DFT results

Formula & Space group & System & Method & Remark & Result \\
\hline
BN & Fmm2 & sheet, 3 layers & rev-vdW-DF2 & - & average distance from each atom to its closest neighbor 1.449 Å; out-of-plane distance between the outermost atoms 6.619 Å; mean spacing of neighbouring layers 3.309 Å \\
rhombohedral Se6Sn2Ti & R-3 & neutral Li interstitial defect (Li_i), cell size N_atoms = 36 & PBE & - & density of states within about 0.4 eV of the Fermi energy 0.407 states/eV per atom \\
Ta2Co & I4/mcm & (101) surface, 9.7 Å film & r2SCAN & - & density of states within about 0.2 eV of the Fermi energy 1.001 states/eV per atom \\
monoclinic Hf3N5Zr2 & C2/m & - & SevenNet-0 (machine-learned potential) & - & V/N 11.9 Å3/atom \\
(100)-oriented rutile-type O2Zr surface & P42/mnm & slab thickness = 9.7 Å & HSE06 & - & E_vac − E_VBM 8.65 eV \\
(11-20)-oriented rhombohedral Br2Cl3K5 surface & R-3m & slab thickness = 6.8 Å & PET-MAD-S 1.6+D3(BJ) (machine-learned potential) & - & E_surf 0.37 J m-2 \\
CrB-type BMo & - & neutral B-site vacancy (V_B), cell size N_atoms = 28 & LDA & - & density of states within about 0.4 eV of the Fermi energy 0.425 states/eV per atom \\
monoclinic GeMo2Si & P21 & - & r2SCAN & - & V/N 14.9 Å3/atom \\
(11-20)-oriented trigonal GeSeSn2Te2 surface & P3m1 & slab thickness = 4.3 Å & HSE06@PBE & - & calculated E_gap 1.34 eV \\
cubic FLi & Fm-3m & Pd-on-Li substitution (Pd_Li), 1 of 27 replaced & r2SCAN & - & cell spin magnetic moment 1 Bohr magnetons; largest atomic spin magnetic moment 0.775 Bohr magnetons \\
monoclinic O3Sn2Zn & Cm & - & PBE & - & direction-averaged hole mass m_h (harmonic mean) 1.112 m0 \\
Ta2CSe & P-6m2 & (11-20) surface, 9.5 Å film & PBE & - & vacuum work function 3.96 eV \\
monoclinic HfO4Si & P21/c & - & PBE & - & mean separation ⟨d⟩ between hafnium and its 6 closest neighbors 2.077 Å \\
InGa2AlSb2As2 & Cm & - & LDA & - & V/N 26.2 Å3/atom \\
MoS5SeW2 & - & neutral S-on-W antisite (S_W) (next to 5 S and 1 Se) in a sheet, 27-atom cell, chemical potentials of the pure elements & r2SCAN+D3(BJ) & - & formation energy 5.92 eV \\
SSb3ScTe5 & - & nanosheet & PBEsol & doubtful & E_vac − E_VBM 4.68 eV \\